First-principles data

formula & space group & system & theory & remark & result \\
\hline
bare GaAs(110) & - & surface As atom (bonded to 3 Ga, and to Ga of the adsorbate; 0.2 Å below the adsorbate-free surface's top heavy atom) beside intact adsorbed GaEt3, coverage 0.74 per nm² & r2SCAN ΔSCF on r2SCAN+rVV10 geometries & its lab check passed, but had no case like this; its calibration, in a metal, may not carry over; at best metastable, as a reacted form is lower & BE(As 3d5/2) relative to E_vac of the surface prior to adsorption (single-line experimental calibration) 45.71 eV \\
wurtzite GaN & #186 & indium–vacancy defect pair (In_Ga–V_Ga), charge -1, spin 1, about Cs symmetry, nucleus: In with 4 N at 2.04 to 2.19 Å, part of the defect, 4.57 Å from the atom with the most spin & DD-PBE0 on HSE06 geometries & the isotropic part lacks core polarization & A_iso(¹¹⁵In) -20.2 MHz; axial hyperfine parameter b for indium-115 (with A∥ = a + 2b) 1.24 MHz \\
pristine Nb(110) & - & ordered monolayer of the carboxylic acid C11H5F17O2 (R-COOH → RCOO* + ½ H2, R = 1H,1H,2H,2H-perfluorodecyl), 3.26 molecules/nm², 1 per cell & rev-vdW-DF2 & this kind of calculation missed its lab check; such tilts were far too large; a carboxylate has bent over, and binds through its carbon too & tail tilt angle θ from the surface normal 37 deg \\
pristine Pt(111) & - & ordered monolayer of the carboxylic acid C12H25NO2 (R-COOH → RCOO* + ½ H2, R = 11-aminoundecyl), 3.75 molecules/nm², 1 per cell & optB88-vdW on rev-vdW-DF2 geometries & not checked against measurements & reaction energy per molecule relative to the uncoated surface and gas-phase molecules (negative = favorable) -1.65 eV \\
GaF3(01-12) at its fivefold site & - & ligand transfer F* + Ga(CH3)3 → CH3* + GaF(CH3)2, which hands CH3 to a top Ga atom (originally bonded to 5 F), 2.01 nm² cell & HSE06-D3(BJ)//r2SCAN+rVV10 & r2SCAN+rVV10 missed its lab check on barriers; a more strongly bound state lies off this path; no saddle was found & effective activation energy E_a,eff (largest uphill climb from any state to a later one, desorption included) 2.14 eV \\
hydroxylated (110) face of rutile SnO2 with 4.7 terminal OH and 4.7 bridging OH per nm² & - & reaction O-ZnCl* + H2O → O-Zn(OH)* + HCl (co-reactant's ligand exchange; following O-H* + ZnCl2 → O-ZnCl* + HCl; the grafted Zn is bonded to one O and one OH of the surface), 1.29 nm² supercell & RPBE//r2SCAN+rVV10 & not checked against measurements; sensitive to the slab's thickness & E_ads before reaction (negative = bound) -0.52 eV; E(separated products, best site found) − E(separated reactants) 1.08 eV \\
gaseous Ga(vinyl)2 & - & name: divinylgallium & binary-encounter-Bethe (BEB) theory on G0W0 levels//ωB97X-D3(BJ) & this method missed its lab check & maximum total electron ionization cross section σ_max 14.0 Å² \\
a-In–Ga–Zn–O with cation ratio In:Ga:Zn = 2:1:3 & - & O atom (bonded to 2 In, 1 Ga and 1 Zn; 3.60 Å from the defect) at an O vacancy holding two H (charge 0; as two H on metals; the missing O was bonded to 4 In; nearest metals In at 2.2 Å, In at 2.3 Å, In at 2.4 Å, In at 2.8 Å and Zn at 3.0 Å) & LAK on r2SCAN geometries & such values missed their lab check; a learned potential made the glass & nuclear quadrupole coupling constant C_Q of ¹⁷O -2.82 MHz \\
MoCl5* → MoCl4* + Cl* on Mo(321) precovered with 7.2 CO/nm² & - & supercell area of 1.11 nm² & r2SCAN+rVV10//rev-vdW-DF2 & the same calculation in rev-vdW-DF2 missed its lab check on clean surfaces' barriers; the layer rearranges into a higher form than its reference, and a lower one may exist; any barrier to entering the layer is left out & energy of the activated complex relative to the reactant in the gas phase -4.48 eV \\
Al & #225 & random substitution of aluminum by titanium, defect-to-lattice-site ratio 5.8:100 & DFT (PBEsol) & - & ρ 2.90 g cm⁻³; (V − V_perfect)/V_perfect at equal number of lattice sites (uncertainty ≥ 0.5 pp) -0.5 % \\
pristine Co(0001) & - & surface Co atom (bonded to 9 Co, and to Al of the adsorbate; level with the adsorbate-free surface's top heavy atom; one of 3 alike) beside reacted AlMeCl2 (split into CH3Al (on Co) and 2 × Cl (on Co)), adsorbed at a surface density of 1.19 × 10¹⁴ per cm² & r2SCAN on r2SCAN+rVV10 geometries & other products may be lower & Q_Bader of Co (ground state) -0.39 e; Bader atomic charge q(Co) in the core-hole final state, hole charge counted -0.39 e; Co local magnetic moment (spin part, ground state) 1.68 μ_B; local spin moment m_s(Co) with the core hole present 0.39 μ_B \\
bare Au(111) following fluorine adsorption, 6.9 × 10¹⁴ cm⁻² F added & - & removal of one surface atom as AuF(g), 0.87 nm² supercell & rev-vdW-DF2//r2SCAN+rVV10 & not checked against measurements; a rebuilt layer, which a real surface needn't reach; an upper bound & energy of removal at the most favourable site found, using surface ligands where any are needed 2.93 eV \\
4H-SiC & - & germanium–vacancy defect pair (Ge_Si–V_C), hk configuration, Si(h) and C(k) sites, total magnetic moment 1 μ_B for q = +1 and 0 μ_B for q = 0 & r2SCAN meta-GGA & - & ΔQ in the one-dimensional configuration coordinate diagram (+1/0) 1.96 amu^½ Å; maximum ionic displacement between the +1 and 0 charge states 0.16 angstrom \\
Sc-doped tetragonal (P42/nmc) ZrO2 with Sc on 12.5% of cation sites and compensating vacancies on 3.12% of O sites & - & lattice-matched to the polar phase's (001) plane under -2% biaxial strain, own minimum-energy orientation, cation disorder from a single Zr28Sc4O62 SQS & r2SCAN meta-GGA & the same calculation in r2SCAN+rVV10 missed its lab check; the polar phase is strongly distorted & energy relative to the polar o-phase (Pca2_1) film -20.0 meV per formula unit \\
monoclinic HfO2 & - & aluminum–aluminum defect pair (Al_Hf–Al_Hf), total magnetization (μB): 1 for q = -1, 0 for q = -2, metastable minimum for q = -1 & DD-r2SCAN & one charge is never the lowest (negative U) & ΔQ in the one-dimensional configuration coordinate diagram (-1/-2) 2.88 amu^½ Å; maximum ionic displacement between the -1 and -2 charge states 0.21 angstrom \\
anatase TiO2 & - & nitrogen–nitrogen defect pair (N_O–N_O), charge -1, spin 1/2, about C1 symmetry, nucleus: O with 3 Ti at 1.92 to 2.00 Å, 2.75 Å from the atom with the most spin & HSE06 hybrid DFT & this charge is never the stable one & ¹⁷O hyperfine coupling (A_xx + A_yy + A_zz)/3 -9.24 MHz; ¹⁷O dipolar hyperfine coupling T (A∥ = a_iso + 2T) -5.80 MHz; ¹⁷O C_Q -1.02 MHz; quadrupole asymmetry parameter 0.65; integrated spin magnetization in the atom's Voronoi volume 0.034 electrons; l = 0 projected spin population in the atom's PAW sphere 0.001 electrons \\
V_Si near the SiO2/Si(111) interface & - & d = 1.9 Å into Si from interface 1, 4 bonded Si neighbours & HISS & one site in one model; a nearby site is lower; a lower state of another sort isn't counted; the same calculation in HSE06 missed its lab check & (+1/0) charge transition level above the Si VBM 0.54 eV \\
the aqueous cleavage of the Si-O bond of Si(OSiH3)F2-OSiH3 (a cluster model of SiO2) by H2F3⁻ & - & 3 further explicit waters, etchant at 1 mol/L, associative path & ωB97M-V/SMD//B3LYP-D4 & this method missed its lab check & relative Gibbs energy of intermediate 3 (adduct, 25 °C, separated reactants = 0) -6.7 kJ mol⁻¹ \\
added Ta atom in a-Ni50Zr50 & - & starting positions at the largest voids, after relaxation, mean over sites & RPBE on r2SCAN geometries & not checked against measurements; a learned potential made the glass & solution energy with respect to elemental bulk Ta 0.66 eV; solution energy at the saddle point of the lowest-barrier hop, relative to bulk Ta 1.88 eV \\
TiN(111), with a full layer of NH in the places of the next N & - & C atom (in C4H10AlO; bonded to H, O and 2 C) of the adsorbed product of the step N-H* + AlMe2(OiPr) → N-AlMe(OiPr)* + CH4, coverage 1.08 per nm² & PBEsol ΔSCF on r2SCAN+rVV10 geometries & its lab check passed, but had no case like this; an idealized termination; the product may have lower forms; the hole is probably overscreened in this small cell & C 1s core-level binding energy relative to E_F (calibrated against one experimental peak) 287.39 eV \\
elementary step RhF6* → RhF5* + F* on H-covered Rh(111) with 9.9 preadsorbed H atoms per nm² & - & supercell area of 1.01 nm² & RPBE//rev-vdW-DF2 & it binds differently on the clean surface & change in transition-state energy from the clean surface, with both energies relative to the gas 0.18 eV \\
α-cristobalite SiO2(101) with a single-silanol density of 4.9 nm⁻² & - & band of the O-H stretch of weakly hydrogen-bonded OH bonded to Si (the lower in wavenumber of 2 such; 2 modes per cell) at the reacting site after the step Zn-O-H* + HfCl4 → Zn-O-HfCl3* + HCl (earlier: ZnMe2 binds at O-H and loses Me as CH4, then H2O replaces the grafted group's Me with OH, releasing CH4), 1.6 nm² surface cell & DFT (PBEsol) & not checked against measurements; the product may have lower forms & I_IR per cell (E ⊥ surface) 260 km/mol \\
surface reaction Ta(CH3)3Cl2(a) → Ta(CH2)(CH3)2Cl2(a) + H(a) on the Al termination of Al3Ta(110) in the presence of 17.2 preadsorbed Al atoms per nm² & - & supercell area of 1.4 nm² & harmonic transition-state theory on RPBE//rev-vdW-DF2 & the barrier may be too high, as the path starts above the reactants' lowest state; a lower path, on which other bonds change too, may exist; may be too fast, as any rise to the separated fragments isn't counted & log10 of the fraction of gas-phase collisions with the surface that lead to reaction at 300 °C -24.2 \\
amorphous In-Zn-O with In:Zn = 5:1 & - & O atom (bonded to 4 In at 2.08 to 2.23 Å), pristine, quenched model 4 & r2SCAN meta-GGA & such values missed their lab check; a learned potential made the glass & nuclear quadrupole coupling constant C_Q of ¹⁷O 2.82 MHz; η (EFG) 0.89 \\